- Sn3Cu2Ni6Pd (space group P-3m1, No. 164), -3% (0001) biaxial strain: r2SCAN+rVV10 volume per atom 13 Å³ per atom